Simulation summary

molybdenum (Mo) (Im-3m, No. 229), C trapped at a vacancy, C adjacent to 5 Mo, including the cost of creating the vacancy, diamond as the carbon source
functional: PBEsol on rescaled r2SCAN geometries
remark: not checked against measurements
solution energy E_sol excluding zero-point energy: 2.66 eV

amorphous SiO2 (OH/Si = 1/6, modeled as Si36O75H6), one CO molecule, min.-energy site, 1 cell, d(center–nearest atom) = 3.06 Å in pristine glass, min. contact d(C···H) = 2.16 Å
functional: r2SCAN on r2SCAN+rVV10 geometries
remark: not checked against measurements; the glass is a bond-switching model
solution energy (relative to the free gas, negative if bound): -0.09 eV